First-principles data

1. gas-phase ligand-exchange reaction TaI5 + Zn(C2H5)2 → Ta(C2H5)I4 + Zn(C2H5)I: ωB97X-D3(BJ) reaction entropy at 298 K and 1 bar 5.4 J/(mol K), zero-point contribution to the reaction enthalpy 2.5 kJ/mol
2. gas-phase proton-transfer reaction WOCl4 + HCOOH → WO(HCOO)Cl3 + HCl: ωB97X-D3(BJ) reaction entropy at 298 K and 1 bar -23.0 J/(mol K), zero-point contribution to the reaction enthalpy -10.5 kJ/mol
3. gas-phase ligand-exchange reaction MoOCl3 + BH3 → MoH(O)Cl2 + BH2Cl: ωB97X-D3(BJ) reaction entropy at 298 K and 1 bar 12.8 J/(mol K), zero-point contribution to the reaction enthalpy 2.3 kJ/mol
4. the gas-phase reaction Si(CH3)3(OCH3) + cyclo[CH2SiH2CH2SiH2] → Si(CH3)3(CH2SiH2CH2SiH2OCH3), second reactant: a molecular model of a carbosilane ring of two Si; surface modeled: a low-k organosilicate: ωB97X-D3(BJ) reaction entropy at 298 K and 1 bar -162.7 J/(mol K), zero-point contribution to the reaction enthalpy 7.9 kJ/mol
5. gas-phase ligand-exchange reaction YCl3 + Si2H6 → YHCl2 + SiH3SiH2Cl: ωB97X-D3(BJ) reaction entropy at 298 K and 1 bar 28.5 J/(mol K), zero-point contribution to the reaction enthalpy -5.4 kJ/mol
6. gas-phase ligand-exchange reaction Si(CH3)4 + Zn(C2H5)2 → Si(CH2CH3)(CH3)3 + Zn(C2H5)(CH3): ωB97X-D3(BJ) reaction entropy at 298 K and 1 bar 23.3 J/(mol K), zero-point contribution to the reaction enthalpy -0.6 kJ/mol
7. gas-phase oxidative addition CuCp + NH3 → CuH(NH2)Cp: ωB97X-D3(BJ) (remark: a species has a lower, rearranged form; a species is a high-lying triplet, not what would really form) reaction entropy at 298 K and 1 bar -99.8 J/(mol K), zero-point contribution to the reaction enthalpy -11.2 kJ/mol
8. gas-phase reaction Rh(acac)(COD) + H2 → RhH2(acac)(COD), acac: acetylacetonate, cod: 1,5-cyclooctadiene: ωB97X-D3(BJ) (remark: a species has a lower, rearranged form) reaction entropy at 298 K and 1 bar -109.7 J/(mol K), zero-point contribution to the reaction enthalpy 20.0 kJ/mol